Simulation summary

With DFT (PBEsol), we obtain for the Re-Ru compound ReRu [No. 166] a V/N of 14.0 Å³ per atom.

Calculations on ReMoS2Te2 [No. 44] with DFT (r2SCAN) yield an a-axis lattice constant of 7.027 Å, a cell parameter along the b axis of 7.350 Å and a c-axis lattice parameter of 10.30 Å.

Calculations on the (0001) hcp Pd surface [No. 194] (6.8-Å-thick slab) with DFT (PBEsol) yield an electronic DOS in a window of about ±0.2 eV centered on the Fermi energy of 2.288 states/eV per atom.

With HSE06@PBE, we obtain for the (11-20) surface of ZrSiC2 [P3m1] (8.2 Å film) (remark: doubtful: the cells may differ in a second way, such as a distortion that only some of them made, so their differences needn't come from the stated change) an EA of 2.79 eV.

Calculations on a neutral zirconium-on-nickel antisite defect (ZrNi) (16-fold site) in Zr-Ni compound ZrNi5 [No. 216] (supercell of 24 atoms, under zirconium-rich conditions) with DFT-LDA yield a defect formation energy of -1.64 eV.

Calculations on a sheet of WNbTaSe4S2 [No. 8] (1L) with PBE+D3(BJ) yield a cleavage energy Ecl of 0.57 J/m2.

With DFT (PBE), we obtain for γ-CuTi an a-axis lattice constant of 3.128 Å, a c-axis lattice parameter of 5.921 Å, a volumetric mass density of 6.388 g/cm³, an average nearest-neighbor distance ⟨dNN⟩ of 2.609 Å and a minimum interatomic distance of 2.573 Å. Measurements on it find a = 3.12, c = 5.92 Å (B11). Measurements on CuTi (amorphous) find a density of 6.25 g/cm³.

With DFT (PBEsol), we obtain for a neutral missing sulfur atom (VS) in a sheet of platinum sulfide (PtS2) (in-plane strain εxx = εyy = +2%, 36 atoms per cell) a computed widest band gap in the vicinity of the Fermi level of 0.770 eV and a computed energy gap between occupied and unoccupied states of 0.770 eV.

With DFT (PBE), we obtain for the Mg-In compound Mg5In2 [No. 12] a V/N of 23.4 Å³ per atom.

Calculations on tungsten molybdenum sulfide (WMoS4) [No. 6] with revTPSS (remark: doubtful: it includes the strain energy of another functional's geometry) yield a ΔEf of -0.86 eV/atom.

Calculations on a (100) film of zirconium oxide (ZrO2) (film thickness ~8 Å) with MS2 yield an EA of 3.53 eV.

Calculations on the (010) surface of TaNbB2 [Amm2] (8.2 Å film) with PET-OMAD-S (machine-learned potential) yield a surface energy γ of 3.91 J/m2.

Calculations on a neutral missing gallium atom (VGa) in zinc-blende GaP [No. 216] (cell size N_atoms = 32) with revPBE (remark: doubtful: the moment doesn't fit the electron count, so bands are partly filled on this k-mesh) yield a net spin magnetization integrated over the cell of 1.884 μ_B and a maximum spin magnetic moment on a single atom of 0.334 μ_B.

With DFT (PBE), we obtain for an aluminum-on-silicon substitution (AlSi) (next to 1 Mo, 5 Si and 4 W) in tungsten molybdenum silicide (W3MoSi8) [No. 65] (site fraction 1/24) an electronic DOS in a window of about ±0.4 eV centered on the Fermi energy of 0.159 states/eV per atom.

With vdW-DF-C09, we obtain for a neutral In-on-Sc antisite (site 2 of 2) in Sc4InN5 [R-3m] (30-atom cell, from the pure elements) (remark: doubtful: it includes the strain energy of another functional's geometry) a defect formation energy of 5.03 eV.

With DFT (PBEsol), we obtain for the (001) surface of NiSn [Pnma] (8.7 Å film) an E_vac − EF of 4.20 eV.

Calculations on the (10-11) 3R-CaSi2 surface (16.1-Å-thick slab) with DFT (PBEsol) yield a surface energy γ of 1.03 J/m2.

Calculations on the (100) BiBaO2Cl surface [No. 63] (5.8-Å-thick slab) with DFT-LDA yield an average nearest-neighbor distance ⟨dNN⟩ of 2.390 Å, a distance between the top and bottom atomic planes of the slab of 9.590 Å and a minimum interatomic distance of 2.052 Å.

With DFT (PBEsol), we obtain for a (10-10) film of molybdenum carbide (MoC) (film thickness ~8 Å) an electronic DOS in a window of about ±0.2 eV centered on the Fermi energy of 0.395 states/eV per atom.

Calculations on the (100) AlNO4 surface [No. 82] (6.9-Å-thick slab) with PBE0@PBE yield an IP of 8.74 eV.

With DFT (PBE), we obtain for Sn2CGe [No. 8] an a-axis lattice constant of 13.05 Å, a cell parameter along the b axis of 3.955 Å and a c-axis lattice parameter of 11.46 Å.

With DFT (PBEsol), we obtain for the (11-20) surface of CuAl [R-3m] (6.9 Å film) (remark: doubtful) an electronic DOS in a window of about ±0.2 eV centered on the Fermi energy of 0.355 states/eV per atom.

Calculations on the (010) surface of tungsten iridium oxide (WIrO4) [No. 65] (9.9-Å-thick slab) with DFT-LDA yield an electronic DOS in a window of about ±0.2 eV centered on the Fermi energy of 0.430 states/eV per atom.

With PBE+D3(BJ), we obtain for neutral interstitial oxygen (O_i) in Mo2S3Te [No. 156] (cell size N_atoms = 24) a computed energy gap between occupied and unoccupied states of 0.167 eV.

With DFT (PBE), we obtain for the (11-20) surface of scandium indium nitride (ScInN2) [No. 156] (7.1-Å-thick slab) an IP of 4.57 eV.

Calculations on a neutral indium-on-scandium antisite defect (InSc) in L12 In3Sc (cell size N_atoms = 32) with DFT (PBEsol) yield an electronic DOS in a window of about ±0.4 eV centered on the Fermi energy of 0.447 states/eV per atom.

With PBE+D3(BJ), we obtain for the (111) surface of pyrite-type MgTe2 [Pa-3] (12.3 Å film) an IP of 5.52 eV.

With hybrid DFT (HSE06), we obtain for Li4Mg2SiGeO8 [Pm] a computed bandgap of 6.13 eV.

With DFT (PBE), we obtain for Sn substituting for As in KNa2AsO4 [I-42m] (1 in 4) a net spin magnetization integrated over the cell of 1 μ_B and a maximum spin magnetic moment on a single atom of 0.164 μ_B.

With DFT (PBE), we obtain for a neutral Cd vacancy in Cd2Ta2O7 [Fd-3m] (44-atom cell) an average outward relaxation of the first-neighbor shell around the defect of 0.413 Å and a largest displacement of a host atom of 0.415 Å.

Calculations on the (010) MoTi3CN surface [No. 44] (4.2-Å-thick slab) with PET-OMat-S (machine-learned potential) yield a surface energy γ of 1.82 J/m2.

With PET-OMat-S (machine-learned potential), we obtain for a neutral molybdenum-on-tellurium antisite defect (MoTe) (site 2 of 4) in MoSTe [No. 156] (36-atom simulation cell, with respect to the elemental phases) (remark: doubtful: it includes the strain energy of another functional's geometry) a defect formation energy of 3.38 eV.